Calculated properties

Within r2SCAN, an O atom (of a hydroxyl; neighbours Zn at 1.97 Å (which has 4 O), Zn at 2.04 Å (4 O), Zn at 2.12 Å (5 O); H at 0.987 Å; 0.99 Å from the defect) at interstitial H (charge +1; as a hydroxyl; nearest metals Zn at 2.4 Å, Zn at 2.4 Å, Zn at 2.5 Å, Zn at 2.5 Å and Zn at 2.7 Å) in amorphous Ga-Zn-O with Ga:Zn = 1:5 (remark: such values missed their lab check; a learned potential made the glass) is found to have a ¹⁷O quadrupolar coupling constant C_Q of -5.15 MHz and a quadrupolar asymmetry of 0.21.
Within HSE06 on r2SCAN geometries, an O atom (bonded to 3 Ga and 1 Zn; to 2 Ga and 1 Zn without the defect; 2.44 Å from the defect) at interstitial H (charge -1; as H on metal; nearest metals Ga at 1.6 Å, Ga at 2.3 Å, Ga at 2.6 Å, Ga at 3.0 Å and Ga at 3.2 Å) in amorphous Ga-Zn-O with Ga:Zn = 5:1 (remark: such values missed their lab check; a learned potential made the glass; usually not the lowest form at this charge) is found to have a ¹⁷O quadrupolar coupling constant C_Q of 3.49 MHz.
Within r2SCAN, an O atom (bonded to 3 In; 2.35 Å from the defect) at interstitial H (charge -1; as a hydroxyl; nearest metals Zn at 2.4 Å, Zn at 2.4 Å, In at 2.6 Å, In at 2.7 Å and Ga at 3.1 Å) in amorphous oxide with a metal composition of In:Ga:Zn = 5:1:6 (remark: such values missed their lab check; a learned potential made the glass; it may ionize in a larger cell; metals trap two of the electrons, and in HSE06 such forms are almost never as stable as charge +1) is found to have a ¹⁷O quadrupolar coupling constant C_Q of 4.58 MHz and a quadrupolar asymmetry of 0.70.
An O atom (bonded to 2 In and 2 Zn; 2.57 Å from the defect) at an O vacancy holding one H (charge -1; as H on metal; the missing O was bonded to 1 In and 3 Zn; nearest metals In at 1.7 Å, Zn at 1.9 Å, Zn at 2.0 Å, Zn at 2.2 Å and Zn at 3.1 Å) in amorphous In-Zn-O with In:Zn = 1:3 was studied in HSE06 on r2SCAN geometries (remark: such values missed their lab check; a learned potential made the glass; it may ionize in a larger cell; metals trap two of the electrons, and in HSE06 such forms are almost never as stable as charge +1), where its ¹⁷O quadrupolar coupling constant C_Q equals 3.03 MHz.
An O atom (bonded to 2 Ga and 1 Zn; 3.03 Å from the defect) at interstitial H (charge -1; as H on metal; nearest metals Ga at 1.6 Å, Zn at 2.1 Å, Ga at 2.9 Å, Zn at 3.0 Å and Zn at 3.3 Å) in amorphous Ga-Zn-O with Ga:Zn = 1:1 was studied in r2SCAN (remark: such values missed their lab check; a learned potential made the glass; usually not the lowest form at this charge), where its ¹⁷O quadrupolar coupling constant C_Q equals 4.97 MHz and its quadrupolar asymmetry equals 0.29.
An O atom (bonded to 3 In and 1 Zn; 3.40 Å from the defect) at an O vacancy holding one H (charge +1; as H on metal; the missing O was bonded to 3 In and 1 Zn; nearest metals In at 2.2 Å, In at 2.3 Å, Zn at 2.7 Å, In at 2.7 Å and Zn at 3.6 Å) in amorphous In-Ga-Zn oxide (In:Ga:Zn = 10:1:1) was studied in HSE06 on r2SCAN geometries (remark: such values missed their lab check; a learned potential made the glass), where its ¹⁷O quadrupolar coupling constant C_Q equals 2.41 MHz.
Within LAK on r2SCAN geometries, an O atom (bonded to 2 In and 2 Ga; 2.48 Å from the defect) at an O vacancy holding one H (charge -1; as H on metal; the missing O was bonded to 1 In and 2 Ga; nearest metals Ga at 1.5 Å, In at 1.6 Å, Ga at 2.3 Å, Ga at 3.3 Å and In at 3.4 Å) in amorphous In-Ga-O with In:Ga = 1:2 (remark: such values missed their lab check; a learned potential made the glass; metals trap two of the electrons, and in HSE06 such forms are almost never as stable as charge +1) is found to have a ¹⁷O quadrupolar coupling constant C_Q of -1.69 MHz.
An O atom (bonded to 1 In and 2 Ga; 3.62 Å from the defect) at an O vacancy (charge +2; the missing O was bonded to 2 Ga; nearest metals Ga at 2.7 Å, Ga at 2.7 Å, Ga at 2.9 Å, Ga at 2.9 Å and Ga at 3.4 Å) in amorphous In-Ga-O with In:Ga = 1:5 was studied in HSE06 on r2SCAN geometries (remark: such values missed their lab check; a learned potential made the glass; includes a lasting rearrangement of the glass), where its ¹⁷O quadrupolar coupling constant C_Q equals 6.27 MHz.
Within HSE06 on r2SCAN geometries, an O atom (bonded to 3 Ga; 2.45 Å from the defect) at an O vacancy holding two H (charge +2; as one H on metal and a hydroxyl; the missing O was bonded to 1 In, 1 Ga and 2 Zn; nearest metals Zn at 1.9 Å, Zn at 2.0 Å, Ga at 2.2 Å, In at 2.4 Å and Ga at 3.5 Å) in amorphous In-Ga-Zn oxide (In:Ga:Zn = 1:4:1) (remark: such values missed their lab check; a learned potential made the glass; the structure isn't a minimum in HSE06) is found to have a ¹⁷O quadrupolar coupling constant C_Q of 4.64 MHz.
An O atom (neighbours Ga at 1.84 Å (which has 4 O), In at 2.09 Å (4 O), In at 2.15 Å (6 O); 3.58 Å from the defect) at an O vacancy holding one H (charge -1; as H on metal; the missing O was bonded to 4 In; nearest metals In at 2.0 Å, In at 2.1 Å, In at 2.3 Å, In at 2.4 Å and In at 3.8 Å) in amorphous In-Ga oxide (In:Ga = 1:1) was studied in HSE06 on r2SCAN geometries (remark: such values missed their lab check; a learned potential made the glass; it may ionize in a larger cell; metals trap two of the electrons, and in HSE06 such forms are almost never as stable as charge +1), where its ¹⁷O quadrupolar coupling constant C_Q equals 4.45 MHz and its quadrupolar asymmetry equals 0.40.
An O atom (bonded to 1 In, 1 Ga and 1 Zn; 2.98 Å from the defect) (the higher in coupling of 2 such) at an O vacancy (charge 0; the missing O was bonded to 3 In and 1 Zn; nearest metals Zn at 1.9 Å, In at 1.9 Å, In at 2.1 Å, In at 2.3 Å and Ga at 3.3 Å) in amorphous oxide with a metal composition of In:Ga:Zn = 2:1:3 was studied in r2SCAN (remark: such values missed their lab check; a learned potential made the glass), where its ¹⁷O quadrupolar coupling constant C_Q equals 5.03 MHz and its quadrupolar asymmetry equals 0.61.
An O atom (bonded to 2 Ga; 3.46 Å from the defect) at interstitial H (charge -1; as a hydroxyl; nearest metals Ga at 2.3 Å, Zn at 2.5 Å, In at 2.6 Å, Ga at 3.1 Å and In at 3.1 Å) in amorphous oxide with a metal composition of In:Ga:Zn = 2:3:1 was studied in LAK on r2SCAN geometries (remark: such values missed their lab check; a learned potential made the glass; metals trap two of the electrons, and in HSE06 such forms are almost never as stable as charge +1; includes a lasting rearrangement of the glass), where its ¹⁷O quadrupolar coupling constant C_Q equals -5.67 MHz.
Within HSE06 on r2SCAN geometries, an O atom (bonded to 4 Zn; 3.33 Å from the defect) at interstitial H (charge -1; as a hydroxyl; nearest metals Zn at 2.4 Å, Zn at 2.5 Å, Zn at 2.5 Å, Ga at 2.5 Å and Zn at 2.9 Å) in amorphous oxide with a metal composition of In:Ga:Zn = 1:1:2 (remark: such values missed their lab check; a learned potential made the glass; it may ionize in a larger cell; metals trap two of the electrons, and in HSE06 such forms are almost never as stable as charge +1) is found to have a ¹⁷O quadrupolar coupling constant C_Q of 1.70 MHz.
An O atom (bonded to 3 In and 1 Zn at 2.02 to 2.25 Å) in amorphous oxide with a metal composition of In:Ga:Zn = 4:1:1 (quenched sample no. 5, free of defects) was studied in HSE06 on r2SCAN geometries (remark: such values missed their lab check; a learned potential made the glass), where its ¹⁷O quadrupolar coupling constant C_Q equals -1.71 MHz.
An O atom (bonded to 2 In and 1 Ga; 3.48 Å from the defect) at interstitial H (charge -1; as a hydroxyl; nearest metals Ga at 2.3 Å, Ga at 2.4 Å, In at 2.6 Å, In at 2.8 Å and Ga at 3.0 Å) in amorphous In-Ga-O with In:Ga = 2:1 was studied in LAK on r2SCAN geometries (remark: such values missed their lab check; a learned potential made the glass; it may ionize in a larger cell; metals trap two of the electrons, and in HSE06 such forms are almost never as stable as charge +1; includes a lasting rearrangement of the glass), where its ¹⁷O quadrupolar coupling constant C_Q equals 5.42 MHz.
Within LAK on r2SCAN geometries, an O atom (bonded to 3 In and 1 Zn; 2.59 Å from the defect) at an O vacancy holding two H (charge 0; as two H on metals; the missing O was bonded to 4 In; nearest metals In at 2.1 Å, In at 2.2 Å, In at 2.4 Å, In at 2.6 Å and In at 3.8 Å) in amorphous oxide with a metal composition of In:Ga:Zn = 3:1:1 (remark: such values missed their lab check; a learned potential made the glass; the structure isn't a minimum in HSE06) is found to have a ¹⁷O quadrupolar coupling constant C_Q of 2.31 MHz.